Computed values

Crystal  Functional  Result
Br|Ge1Si1|H at −1.5% strain with 24×10¹² electrons per cm²  Ours   (LDA, rigid bands)  Stark shift of the gap 70 meV; gate voltage 1.35 V; capacitance-equivalent thickness 1.38 nm
Br|Ge1Si1|CN at −0.37% strain with 24×10¹² electrons per cm²  r2SCAN meta-GGA  Stark shift of the gap 70 meV; gate voltage 1.63 V; capacitance-equivalent thickness 1.42 nm
H/Si2Ge1/H at 2.1% tensile strain and a hole concentration of 2.5×10¹³ cm⁻²  VASP (PBE, rigid bands)  Stark shift of the gap -96 meV
CN|Si2|H at +2% strain with 25×10¹² electrons per cm²  Ours   (LDA, charged gate)  Stark shift of the gap 12 meV